DFT results

| Compound | Case | Functional | Remark | Integrated absorption intensity A gained per cell, as for one IR line of equal height [km/mol] |
|---|---|---|---|---|
| α-cristobalite SiO2(101) with 4.9 single silanols per nm² | gain peak (mostly the C-H stretch of CH2 bonded to two C) in the infrared difference spectrum (after less before, reacting groups only, field normal to the surface, 20 cm-1 line width) of the step O-H* + Ir(MeCp)(chd) → O-Ir(chd)* + MeCpH (chd = 1,3-cyclohexadiene), 1.6 nm² cell | r²SCAN+rVV10 | not checked against measurements; the product may have lower forms | 4.5 |
| hydroxylated (0001) surface of α-Al2O3 at a bridging OH coverage of 15.3 nm⁻² | gain peak (mostly the antisymmetric C-H stretch of CH3 bonded to C) in the infrared difference spectrum (after less before, reacting groups only, field normal to the surface, 20 cm-1 line width) of the step O-SiMe3* + ZnEt2 → O-ZnEt* + SiMe3Et (earlier: SiMe3(NMe2) binds at O-H and loses NMe2 as HNMe2), 1.4 nm² cell | r²SCAN+rVV10 | not checked against measurements; the product may have lower forms | 66 |
| clean Ru(0001) | gain peak (mostly the antisymmetric C-H stretch of CH3 bonded to C; the higher in wavenumber of 2 such) in the infrared difference spectrum (after less before, reacting groups only, field normal to the surface, 20 cm-1 line width) of the step ZnEt2 → ZnEt* + Et*, 1.0 nm² cell | r²SCAN+rVV10 | not checked against measurements; the product may have lower forms | 3.7 |
| clean Mo(110) | gain peak (mostly the antisymmetric deformation of CH3 bonded to three Mo) in the infrared difference spectrum (after less before, reacting groups only, field normal to the surface, 20 cm-1 line width) of the step AlMe3 → AlMe2* + Me*, 1.1 nm² cell | r²SCAN+rVV10 | not checked against measurements; the product may have lower forms | 1.5 |
| clean, 2×1-reconstructed (001) face of silicon | gain peak (mostly the antisymmetric stretch of H bonded to Si and Sn) in the infrared difference spectrum (after less before, reacting groups only, field normal to the surface, 20 cm-1 line width) of the step SnH4(g) → SnH3* + H* (at neighbouring atoms of two dimers in one row (bare Si and bare Ge)), 2.4 nm² cell | r²SCAN+rVV10 | not checked against measurements; the product may have lower forms | 94 |
| (0001)-oriented β-Si3N4 with 6.0 OH and 6.0 NH surface species per nm² | gain peak (mostly the bend of NH bonded to two Si) in the infrared difference spectrum (after less before, reacting groups only, field normal to the surface, 20 cm-1 line width) of the step O-H* + SiMe3(NMe2) → O-SiMe3* + HNMe2, 1.5 nm² cell | r²SCAN+rVV10 | not checked against measurements; the product may have lower forms | 12 |